DFT results

O-vacancy defect near the interface of an amorphous HfO2 film on amorphous In3GaZn2O8, 1.7 Å into the amorphous In3GaZn2O8 from interface 1, at a site bonded to 1 Ga + 2 In + 1 Zn
functional: DFT-r2SCAN
remark: one site in one model; shallow levels aren't counted; a nearby site is lower; a lower state of another sort isn't counted; a lower structure may be missing
thermodynamically stable charge state with E_F at the valence band maximum of amorphous In3GaZn2O8: 2 e
defect charge state with the Fermi level at the conduction band edge of amorphous In3GaZn2O8: 0.00 e

O vacancy with added N near the amorphous Al2O3/amorphous In3GaZn2O8 interface, 0.4 Å into the amorphous In3GaZn2O8 from interface 1
functional: HISS
remark: one site in one model; shallow levels aren't counted; the passivant doesn't stay bonded at the defect
thermodynamically stable charge state with E_F at the valence band maximum of amorphous In3GaZn2O8: 2 e
defect charge state with the Fermi level at the conduction band edge of amorphous In3GaZn2O8: -1 e